Simulation summary

Rb$_4$RhAsCl$_{12}$ (P4/mmm); r2SCAN+rVV10; magnetic moment on the rhodium atom 0.16 Bohr magnetons